Crystal	Space group	Functional	Elastic Debye temperature [K]
tetragonal Sc₂LaS₄Br	P4/mmm, No. 123	r2SCAN meta-GGA	253.8
monoclinic SnGeS₂	Cm, No. 8	DFT (PBE)	251.9
tetragonal SnSiO₄	I4̄m2, No. 119	DFT-LDA	553.1
orthorhombic Al₄P₃Sb	Amm2, No. 38	GFN1-xTB (tight binding)	384.1